MACE-MPA-0 (machine-learned potential) run on HfGe2Si3N8 in Pm, #6, (100) plane strained biaxially by -0.8% finished: cell volume per atom = 12.0 Å^3/atom
PET-MAD-S 1.6 (machine-learned potential) run on rocksalt scandium monobismuthide (remark: without LO-TO splitting) finished: highest optical phonon frequency at Γ = 180 cm⁻¹
DFT (PBE) run on PbZrO3 (lead(II) zirconate) in Amm2, #38, (001) plane strained biaxially by +1% finished: largest Pb–ligand distance in the first coordination shell = 2.692 angstrom, strain along the (001) plane normal = -0.907 %
optB88-vdW run on ordered Ge1.5Si1.5N4 in Pm, #6 finished: calculated direct band gap = 3.050 eV
DFT (PBE) run on NbNiSi in F-43m, #216 (remark: without LO-TO splitting) finished: highest optical phonon frequency at Γ = 298 cm⁻¹
PET-OMat-S (machine-learned potential) run on MnFe3N in Pm-3m, #221, -1% [110] uniaxial strain finished: cell volume per atom = 10.7 Å^3/atom
r2SCAN+D3(BJ) run on BiSbSeTe2 in C2/m, #12, (100) plane strained biaxially by +0.8% finished: calculated band gap Eg = 0.23 eV
DFT (PBEsol) run on stannite copper cadmium tin selenide in I-42m, #121, biaxially strained by +1% in the (001) plane, cell otherwise fixed finished: energy relative to the unstrained structure = 1.328 meV atom⁻¹
MACE-MPA-0+D3(BJ) (machine-learned potential) run on Sn4S5Se3 in Cm finished: K0 = 36 GPa
SevenNet-0 (machine-learned potential) run on ScIn4GaN6 in P3m1, +1% biaxial strain in the (0001) plane finished: cell volume per atom = 15.3 Å^3/atom
PBE+D3(BJ) run on AlB3As4 in P-6m2, #187 finished: density = 3.766 g/cm3, mean NN distance = 2.076 angstrom, unit-cell parameter a = 3.595 angstrom, unit cell dimension c = 14.15 angstrom, average As-site bond length (3 nearest neighbors) = 2.076 angstrom
DFT-LDA run on Al4B4N4As3P in P-6m2, #187, (0001) plane strained biaxially by +3% finished: calculated band gap Eg = 0.00 eV